{"formula": "isolated neutral Sc–La diatomic system", "case": "state: lowest found, energy reference: free atoms", "xc": "scalar-relativistic PBE0", "remark": "not checked against measurements", "interaction energy (2.2 Å apart) [eV]": -0.872, "interaction energy (2.4 Å apart) [eV]": -1.281}
{"formula": "isolated neutral Ar–As diatomic system", "case": "state: lowest found, energy reference: free atoms", "xc": "scalar-relativistic PBE0", "remark": "not checked against measurements", "interaction energy (3 Å apart) [eV]": 0.211, "interaction energy (3.25 Å apart) [eV]": 0.090, "interaction energy (3.5 Å apart) [eV]": 0.035}